First-principles data

Within DFT-HSE06, substitutional Sn on an Ga site with added H near the amorphous Al2O3/amorphous InGa3Zn2O8 interface (6.3 Å into the a-InGa3Zn2O8 from interface 1) (remark: one site in one model; a metastable level; the glass itself may hold the carrier; this method missed its lab check) is found to have a Fermi level above the amorphous InGa3Zn2O8 VBM at which charge states +1 and 0 have equal formation energy of 2.17 eV. O vacancy with added N near the amorphous HfO2/amorphous InGa3Zn2O8 interface (6.3 Å into the a-InGa3Zn2O8 from interface 1) was studied in DFT-r2SCAN (remark: one site in one model; the glass itself may hold the carrier; the same calculation in HSE06 missed its lab check), where its Fermi level above the amorphous InGa3Zn2O8 VBM at which charge states +1 and 0 have equal formation energy equals 0.56 eV and its Fermi level above the amorphous InGa3Zn2O8 VBM at which charge states 0 and -1 have equal formation energy equals 0.98 eV.